double perovskite InAgCs₂F₆ [No. 225] by MACE-MPA-0 (machine-learned potential) => volume per atom 19.9 Å3/atom
HfTi3Si4 [Pmmm], -1.5% uniaxial strain along [001] by GGA-PBEsol => volume per atom 14.8 Å3/atom
NbCu₃Te₂S₂ [No. 35] by GGA-PBEsol => formation energy per atom -0.44 eV/atom
K2NaGaP2 [Ibam] by HSE06@PBE => calculated E_gap 2.01 eV
graphite (carbon) [No. 194], +1% biaxial strain in the (0001) plane by GFN1-xTB (tight binding) (remark: without LO-TO splitting) => highest Γ-point phonon frequency 1443 cm^-1 [expt.: unstrained C (graphite, P63/mmc): highest zone-centre phonon = 1587 cm⁻¹ (single crystal, E1u mode, infrared-active)]
Co₃O₄ (tricobalt tetraoxide) [No. 227] by SCAN => net magnetization 0.75 Bohr magnetons per atom
HfSeO, sheet, +2% biaxial strain in its plane by GGA-PBE (remark: doubtful) => E_vac − E_CBM 2.40 eV
CuPtMn [No. 156] by GGA-PBEsol (remark: not the ground state) => electronic DOS in a window of about ±0.2 eV centered on the Fermi energy 0.828 states/eV per atom, average band velocity magnitude at EF 3.828 10⁵ m/s, spin polarization near the Fermi level -28.06 %, largest atomic spin magnetic moment 3.287 μB